Within r2SCAN, the orthorhombic HfZrRuPtSb<sub>2</sub> (110) surface in #25 (remark: may be polar) is found to have a surface energy of 1.85 J/m².
the orthorhombic Cs<sub>2</sub>Te<sub>3</sub> (001) surface in #36 was studied in r²SCAN+rVV10, where its surface energy equals 0.23 J/m².
Within r²SCAN+rVV10, the trigonal Hf<sub>3</sub>Te<sub>2</sub>Se<sub>4</sub> (2-1-13) surface in #157 is found to have a surface energy of 0.49 J/m².
The (120) surface of PdPtS2 in P42/m was studied in r2SCAN, where its surface energy equals 0.96 J/m².